ordered Al0.5Ga0.5Te in P4/nmm, no. 129, 4 + 4 superlattice by SevenNet-0 (machine-learned potential) -> formation energy -0.21 eV atom⁻¹
GaHg2CuSe4 in I-42m, no. 121 by GAM -> formation energy -0.22 eV atom⁻¹
YScN2 in P4/mmm, 1 + 1 superlattice by revTPSS -> formation energy -1.83 eV atom⁻¹
Sr2Ca2NiCo3 in Pmm2, 1 + 1 superlattice by PBEsol -> formation energy 0.20 eV atom⁻¹
TaSeS in Cm, no. 8 by rMS-RPBEl (remark: doubtful: it includes the strain energy of another functional's geometry) -> formation energy -0.78 eV atom⁻¹
MnRb2Cl4 in I4/mmm, no. 139 by PBEsol (remark: not the ground state) -> formation energy -1.63 eV atom⁻¹
CrNb5 in Cmmm, no. 65 by r²SCAN -> formation energy 0.11 eV atom⁻¹
PdCuHf2 in Pmm2, no. 25, 3 + 3 superlattice by PBEsol -> formation energy -0.41 eV atom⁻¹
GaAlSe3 in Pmm2, no. 25, 1 + 1 superlattice by PBEsol -> formation energy -0.67 eV atom⁻¹
ordered PtPdSi0.5Ge0.5 in P4/nmm, no. 129, 2 + 2 superlattice by PET-OMat-S (machine-learned potential) -> formation energy -0.54 eV atom⁻¹
Nb2PN in P63/mmc by PBEsol -> formation energy -1.06 eV atom⁻¹
AlPdCaSi in R3m, no. 160 by PBEsol -> formation energy -0.60 eV atom⁻¹
SnAlAg2Co4 in P4/mmm, no. 123, 2 + 2 superlattice by r²SCAN (remark: doubtful: it relaxed to a cell whose proportions differ from the given one's by over 8%) -> formation energy 0.22 eV atom⁻¹
IrNiGe2 in Pmc21, no. 26, 1 + 1 superlattice by r²SCAN -> formation energy -0.33 eV atom⁻¹
Ti4Cu3Ni3 in Cmme, 2 + 2 superlattice by MACE-MPA-0 (machine-learned potential) -> formation energy -0.25 eV atom⁻¹
AlScTe2 in P-6m2, no. 187, 2 + 2 superlattice by PBEsol -> formation energy -0.69 eV atom⁻¹